Simulation summary

- GaP with 1.2×10¹⁶ cm⁻³ Mg at +0.45% strain: VASP (r²SCAN) impurity binding energy 46.0 meV, square root of the mean-square radius 2.45 nm, carrier freezeout temperature (T$_{fo}$) 115 K
- Si with 1×10¹⁵ cm⁻³ Al at +0.33% strain: VASP (r²SCAN) impurity binding energy 41.0 meV, square root of the mean-square radius 2.64 nm, carrier freezeout temperature (T$_{fo}$) 77.1 K
- gallium-doped silicon (4×10¹⁴ cm⁻³) at a strain of +0.32%: effective-mass theory with HSE06 parameters and dopant level impurity binding energy 46.2 meV
- +0.6%-strained GaP with zinc doping of 1×10¹³ cm⁻³: VASP (r²SCAN) impurity binding energy 52.6 meV, square root of the mean-square radius 2.16 nm
- arsenic-doped silicon (3×10¹⁴ cm⁻³) at a strain of −0.4%: effective-mass theory with HSE06 parameters and dopant level impurity binding energy 36.9 meV, square root of the mean-square radius 3.07 nm
- +0.5%-strained InP with magnesium doping of 2×10¹³ cm⁻³: VASP (PBEsol) impurity binding energy 29.3 meV, square root of the mean-square radius 3.40 nm, carrier freezeout temperature (T$_{fo}$) 39.2 K
- GaAs:Hg ([Hg] = 1.5×10¹⁴ cm⁻³, ε = +0.6%): VASP (r²SCAN) impurity binding energy 31.2 meV, square root of the mean-square radius 3.11 nm, carrier freezeout temperature (T$_{fo}$) 52.8 K
- InP containing 1.1×10¹⁵ zinc atoms per cm³ and subjected to +0.51% strain: VASP (r²SCAN) impurity binding energy 39.0 meV, square root of the mean-square radius 2.60 nm, carrier freezeout temperature (T$_{fo}$) 74.2 K
- −0.31%-strained GaAs with silicon doping of 1×10¹³ cm⁻³: effective-mass theory with HSE06 parameters and dopant level impurity binding energy 26.4 meV, square root of the mean-square radius 3.72 nm
- +0.6%-strained Si containing 5×10¹⁶ Bi atoms/cm³: VASP (r²SCAN) impurity binding energy 37.8 meV, square root of the mean-square radius 2.98 nm, carrier freezeout temperature (T$_{fo}$) 126 K
- GaAs with 5×10¹⁶ cm⁻³ Ge at +0.3% strain: VASP (PBEsol) impurity binding energy 24.5 meV, square root of the mean-square radius 4.04 nm, carrier freezeout temperature (T$_{fo}$) 108 K
- beryllium-doped GaAs with N_Be = 6×10¹⁵/cm³: VASP (PBEsol) impurity binding energy 25.0 meV, square root of the mean-square radius 4.65 nm, carrier freezeout temperature (T$_{fo}$) 64.0 K
- InP with 4×10¹³ cm⁻³ C at +0.6% strain: VASP (r²SCAN) impurity binding energy 37.1 meV, square root of the mean-square radius 2.70 nm
- boron-doped silicon (3×10¹⁴ cm⁻³) at a strain of −0.55%: effective-mass theory with HSE06 parameters and dopant level impurity binding energy 37.3 meV, square root of the mean-square radius 2.89 nm